Simulation summary

non-crystalline In–Ga–Zn oxide with [In]:[Ga]:[Zn] = 1:1:2, Zn atom (bonded to 4 O; 3.47 Å from the defect) at an O vacancy holding one H (charge +1; as H on metal; the missing O was bonded to 1 In, 1 Ga and 2 Zn; nearest metals Zn at 1.9 Å, Ga at 1.9 Å, In at 2.2 Å, Zn at 2.4 Å and In at 3.4 Å) by r2SCAN meta-GGA (remark: not checked against measurements; a learned potential made the glass; without the cell's charged background, about 0.2 eV higher per unit of positive charge; with the core hole its sign may differ) => initial-state Zn 1s core-level binding energy shift relative to the Zn average in the defect-free film -0.10 eV, change in the atom's initial-state Zn 1s binding energy on introducing the defect 0.08 eV
aqueous cleavage of the Si-O bond of Si(OH)2-O in the ring Si(OH)2O(Si(OH)2O)3 (a cluster model of SiO2) by HF, extra explicit waters: 3, etchant: 1 M, mechanism: associative by ωB97M-V/SMD//B3LYP-D4 (remark: this method missed its lab check) => G(reactant complex) − G(separated reactants) at 25 °C 9.3 kJ mol⁻¹, relative Gibbs energy of TS1 (Si-F bond forming and H transfer, 25 °C, separated reactants taken as zero) 53.1 kJ mol⁻¹, G_rel of the 1st intermediate (adduct, T = 25 °C, referenced to separated reactants) 11.0 kJ mol⁻¹, G(INT2, adduct) − G(separated reactants) at 25 °C 34.8 kJ mol⁻¹, G_rel of the 3rd intermediate (adduct, T = 25 °C, zero at isolated reactants) 23.7 kJ mol⁻¹, ΔG(TS4) vs. separated reactants (Si–O cleavage, 25 °C) 26.1 kJ mol⁻¹
non-crystalline In–Ga–Zn oxide with [In]:[Ga]:[Zn] = 4:2:3, Zn atom (bonded to 4 O at 1.98 to 2.02 Å), pristine, quenched model 4 by LAK on r2SCAN geometries (remark: such values missed their lab check; a learned potential made the glass) => QCC C_Q for Zn-67 15.8 MHz
zincblende silicon carbide, Cr_C by r2SCAN meta-GGA => d_NN(Cr–C) at q = +3 1.94 angstrom, off-center displacement of Cr (charge state +3) 1.71 angstrom, d_NN(Cr–C) at q = +2 2.00 angstrom, off-center displacement of Cr (charge state +2) 1.57 angstrom, d_NN(Cr–C) at q = +1 2.13 angstrom, off-center displacement of Cr (charge state +1) 1.38 angstrom
Cu [Fm-3m], Sb on Cu's site by LAK + defect scattering theory => residual resistivity increase per at.% of defects, dilute limit 5.19 μΩ cm per at.%
non-crystalline In-Ga oxide of metal composition In:Ga = 2:1, In atom (bonded to 5 O; to 6 O without the defect; 2.81 Å from the defect) at interstitial H (charge +1; as a hydroxyl; nearest metals Ga at 2.4 Å, In at 2.4 Å, Ga at 2.6 Å, Ga at 2.6 Å and In at 2.8 Å) by r2SCAN meta-GGA (remark: not checked against measurements; a learned potential made the glass; includes a lasting rearrangement of the glass; without the cell's charged background, about 0.2 eV higher per unit of positive charge; with the core hole its sign may differ) => initial-state In 1s core-level binding energy shift relative to the In average in the defect-free film 0.24 eV, change in the atom's initial-state In 1s binding energy on introducing the defect 0.02 eV
rearranged form of fluorinated rutile TiO2(110), with terminal F and bridging F, after replacing 1.7 O per nm² by 2 F each, reaction O(surface) + F2(g) → 2 F(surface) + 1/2 O2(g), 1.15 nm² supercell by rev-vdW-DF2//r2SCAN+rVV10 (remark: not checked against measurements; a rebuilt layer, which a real surface needn't reach; sensitive to the slab's thickness) => average ΔE of reaction over the coverage range from zero to the present coverage -3.95 eV
wurtzite gallium nitride, (V_N + O_N) complex, energetically preferred configuration in each charge state by r2SCAN meta-GGA (remark: not checked against measurements) => lowest of the three principal elastic dipole components, charge +1, Fermi level pinned to the VBM (positive = lattice dilation) -4.4 eV, median eigenvalue of P_ij for q = +1 and E_F = E_v (positive = lattice expansion) -3.2 eV, largest elastic dipole eigenvalue at charge +1, Fermi energy at the valence-band maximum (positive if the lattice expands) 4.8 eV
gas-phase reaction SO2F2⁻ → SO2F + F⁻ by ωB97M-V//ωB97X-D3(BJ) (remark: not checked against measurements) => dissociation energy (T = 0 K) 2.42 eV
first transition state in the aqueous cleavage of the Si-Ge bond of Si(GeH3)(OH)2-GeH3 (a cluster model of SiGe) by HF with acetic acid, 3 further explicit waters, etchant at 1 mol/L, its parts already together, associative path; at this point: Si-F forms and H transfer by B3LYP-D4/C-PCM => Si-Ge bond distance (bond to the leaving group) 2.383 angstrom, imag. freq. (abs. value) 91 cm⁻¹, bond-forming Si–F distance 2.297 angstrom, angle between the forming bond and the leaving-group bond 79 deg
Sn + Hf system (two neutral atoms in free space), lowest-energy spin-unrestricted solution found by scalar-relativistic r2SCAN => ⟨S²⟩ at 1.5 Å 2.02, ⟨S²⟩ at 1.6 Å 0.71, ⟨S²⟩ at 1.8 Å 0.32, ⟨S²⟩ at 2 Å 0.00, ⟨S²⟩ at 2.2 Å 0.00, ⟨S²⟩ at 2.4 Å 0.00
reaction Al(SiCl3)Cl2(g) + e⁻ → AlCl2(g) + SiCl3⁺(g) + 2e⁻ by r2SCAN-D4//ωB97X-D3(BJ) (remark: not checked against measurements) => 0 K thermochemical limit for the reaction 10.71 eV
diamond-cubic Ge [Fd-3m], Re on Ge's site, net spin 1 μB at charge 0 and 0 μB at charge -1 by r2SCAN meta-GGA (remark: one charge would lose its carrier to a band; this method missed its lab check) => (-1/0) thermodynamic transition level above the valence band edge -0.05 eV, (-1/0) thermodynamic transition level below the conduction band edge 0.50 eV
reactant complex of the gas-phase oxidative addition Rh(acac) + H2O → RhH(acac)(OH), triplet; acac: acetylacetonate by ωB97X-D3(BJ) (remark: a ground state's spin is unsure) => entropy difference ΔS vs. free reactants (298 K, 1 bar) -127.9 J/(mol K)
the reaction cyclo[C(CH2CH3)(SiH)CHCHCHCH]* → (EtCp)* + SiH* on Ni-terminated δ-Ni2Si(100) (axes b < a < c) by r2SCAN+rVV10//rev-vdW-DF2 (remark: not checked against measurements) => surface reaction energy ΔE, each adsorbate in its own cell -0.11 eV
baddeleyite-type hafnium oxide, Li_i, charge 0, spin 1/2, about C1 symmetry, nucleus: Hf with 7 O at 2.05 to 2.26 Å and 1 Li at 2.43 Å, with the most spin by r2SCAN on HSE06 geometries (remark: this charge is never the stable one) => integrated spin magnetization in the atom's Voronoi volume 0.274 electrons
clean (001) surface of C54-TiSi2, reaction Hf(NMe2)4 → C8H23HfN4* + H* (by C-H scission; Hf(NMe2)4 = tetrakis(dimethylamido)hafnium) at a full inhibitor layer of butanethiol (bound by BuSH → C4H9S* + H*; 5.1 per nm²), less one molecule per cell,, surface cell area 1.57 nm² by r2SCAN+rVV10 (remark: an unconfirmed saddle; the slab has a lower form) => net Bader charge of the reacting Si atom at the TS 0.54 e, net Bader charge of the reacting C atom at the TS 0.48 e, net Bader charge of the reacting H atom at the TS -0.54 e
amorphous phase of Zr2Al2O7, reaction Al-O + NH3 → Al-NH2 + H-O of one molecule with one Al-O bond, attack at Al with 5 O nearest neighbors, breaking a typical 1.78 Å bond to O, which has 2 Al and 1 Zr neighbors and bond angles of 95° and 136° with that bond by transition-state theory on r2SCAN+rVV10 (remark: not checked against measurements; a learned potential made the glass; other bonds change too; the search is unsure in glasses with a metal; the attacked bond doesn't fully break; no tunnelling or back reaction) => decadic logarithm of the rate coefficient in s⁻¹ for a molecule in the site neighbouring the bond at 400 °C 6.5, decadic logarithm of the rate coefficient in s⁻¹ for a molecule in the site neighbouring the bond at 900 °C 9.5
B interstitial at the Σ9 (221)[1-10] symmetric tilt GB of NiAl (CsCl structure), areal solute density 1.35 atoms/nm² by RPBE (remark: not checked against measurements; a lower structure may exist) => segregation energy at the most favourable site relative to the corresponding bulk NiAl site, negative if bound -1.66 eV
wurtzite Al0.75Sc0.25N:Hf with 6.25% cation-site substitution and 2.08% of cation sites vacant for charge compensation, film orientation (0001), -2% biaxial strain, single quasi-random Al32Sc12Hf3N48 supercell, mono-domain by r2SCAN meta-GGA (remark: the same calculation in r2SCAN+rVV10 missed its lab check) => d33,f along the film normal 8.63 pm/V
clean (110) surface of molybdenum, dicarbonyl(methylcyclopentadienyl)(nitrosyl)molybdenum adsorbed on a full inhibitor layer of (dimethylamino)trimethylsilane (bound by SiMe3(NMe2) → SiC5H14N* + ½ H2; 2.0 per nm²), supercell area 1.54 nm², p_gas = 10 Pa by transition-state theory on rev-vdW-DF2//r2SCAN+rVV10 (remark: not checked against measurements; it binds more strongly between the inhibitors; with estimated vibrations) => log₁₀ of the equilibrium fractional surface coverage of the undissociated molecule at 250 °C, reactions excluded -10.7
a-Ta2O5 with an OH site density of 4.7 sites/nm², tetrakis(dimethylamido)hafnium adsorbed on a full inhibitor layer of (dimethylamino)trimethylsilane (bound by SiMe3(NMe2) + H* → SiC3H9* + C2H7N; 3.9 per nm²), surface cell area 1.27 nm² by transition-state theory on optB88-vdW//r2SCAN+rVV10 (remark: not checked against measurements; one patch of a glass that a learned potential made; the slab has a lower form; with estimated vibrations) => lg(k_des/s⁻¹), molecular desorption, T = 150 °C 9.0, lg(k_des/s⁻¹), molecular desorption, T = 250 °C 11.0, lg(k_des/s⁻¹), molecular desorption, T = 350 °C 12.3
cobalt monosilicide [P213, no. 198], free-standing 1.27 nm thick (111) film, 20 atomic layers thick, inequivalent surfaces, Co termination on top, cleaved 0.71 Å above the next Si plane by r2SCAN meta-GGA (remark: not checked against measurements; magnetic here, unlike the bulk, perhaps spuriously) => energy per atom relative to the bulk crystal at 0 K 0.246 eV/atom, surface excess energy based on nominal area at 0 K 2.37 J/m2
gaseous CoMe(CO)2, name: dicarbonyl(methyl)cobalt by ωB97X-D3(BJ) => ZPE correction 1.353 eV
nitrided SiO2 on Si(110), N dangling bond (backed by two Si) (charge +1; 0.2 Å into the Si from the interface; nearest its centre are N at 0.0 Å, Si at 1.7 Å and Si at 1.7 Å) in a stack by PBEsol on HSE06 geometries (remark: atoms' shifts narrowly missed their lab check; one small model of the interface; the defect has rebonded away from its first site) => change in initial-state N 1s binding energy caused by the defect at one atom 0.0 Å from its centre 1.30 eV, initial-state contribution to the defect-induced Si 2p binding-energy shift ΔE_B of an individual atom 1.7 Å from the defect center (algebraically lower of 2 distinct shifts at that distance) 0.77 eV, change in Si 2p binding energy on introducing the defect (initial-state model, single atom, higher in value of 2 kinds of site 1.7 Å from the defect centre) 1.38 eV, change in initial-state Si 2p binding energy caused by the defect at one atom 1.8 Å from its centre 1.11 eV, change in initial-state N 1s binding energy caused by the defect at one atom 2.7 Å from its centre 0.39 eV, defect-induced O 1s XPS binding energy shift in the initial-state approximation, averaged over the 2 atoms forming the lower-valued of 2 sets located 2.8 Å from the center of the defect 0.51 eV
B-doped layered hexagonal Al0.75Sc0.25N (12.5% of cation sites, layers held flat), fully relaxed, single Al30Sc12B6N48 SQS by r2SCAN+rVV10 (remark: not checked against measurements) => unit-cell dimension a 3.299 angstrom, unit-cell dimension along the c axis 4.417 angstrom
Si3≡Si• dangling bond near the Si2N2O/Si(001) interface, distance from interface 2 into the Si: 1.0 Å by r2SCAN meta-GGA (remark: one site in one model; one charge is only metastable; the same calculation in HSE06 failed its lab check) => +1/0 trap level above the silicon valence band edge -0.28 eV
single V atom on freestanding 1T-HfS2 monolayer with two S vacancies at nearest sites on opposite faces, adsorption site, 46-atom periodic sheet by r2SCAN+rVV10 (remark: the spin state depends on the k-mesh) => energy of the highest occupied state referenced to the atom-side vacuum level -4.91 eV, ε_LUMO relative to E_vac on the atom's side -4.76 eV
an adatom of Bi on free-standing monolayer 2H-MoTe2 by r2SCAN+rVV10 (remark: such values missed their lab check) => (0/+1) thermodynamic transition level above the valence band edge 0.21 eV, (0/+1) thermodynamic transition level below the conduction band edge 0.97 eV, absolute (+1/0) transition level (vacuum level = 0) -4.87 eV, (-1/0) thermodynamic transition level above the valence band edge 1.40 eV, (-1/0) thermodynamic transition level below the conduction band edge -0.23 eV, absolute (0/-1) transition level (vacuum level = 0) -3.67 eV
a-InGaZnO4 cooled at a rate of 270 × 10¹² K/s, Ga atom (neighbours O at 1.85, 1.87 and 1.92 Å; H at 1.57 Å; nearest metal Zn at 3.04 Å; 1.57 Å from the defect) at an O vacancy holding two H (charge +2; as one H on metal and a hydroxyl; the missing O was bonded to 2 In and 1 Ga; nearest metals Ga at 1.8 Å, In at 2.4 Å, Zn at 2.9 Å, In at 3.0 Å and In at 3.7 Å) by HSE06 on r2SCAN geometries (remark: such values missed their lab check; a learned potential made the glass) => ⁷¹Ga C_Q -28.7 MHz, EFG asymmetry parameter η 0.53
conversion of H2O + Zr(OH)3(NHZr(OH)3) to Zr(OH)3(NH2) + Zr(OH)4 in water, undissociated solutes at 1 mol L⁻¹ in pure water, no explicit solvent molecules by DLPNO-CCSD(T)/CBS//B3LYP-D4 plus ωB97M-V/SMD solvation (remark: checked against only a few measurements) => free energy of reaction ΔG_r (T = 25 °C) -74.9 kJ mol⁻¹
gaseous Rh(iPr-amd)(CO)2⁺, doublet, cation of: dicarbonyl(N,N'-diisopropylacetamidinato)rhodium by ωB97X-D3(BJ) => ZPE correction 7.141 eV